Calculated properties

1. Al–Sb bond cleavage in Al(OH)₂(H₂O)-SbH₂ (a cluster model of AlSb) by HCl in aqueous solution, extra explicit H2O: 3, etchant: 1 mol/L, preassociated, pathway: metal binds incoming ligand first: LC-ωPBE-D3(BJ)/SMD//B3LYP-D4 (remark: this method missed its lab check; the change with temperature is unreliable; the metal has fewer neighbors than in many solids, so may react far more easily than its film; the metal may hold too few waters; ωB97M-V's barriers on metals are below measured ones) log10 of the pseudo-first-order Eyring rate constant per bond in s⁻¹ at 80 °C and 1 mol/L preassociated etchant 6.4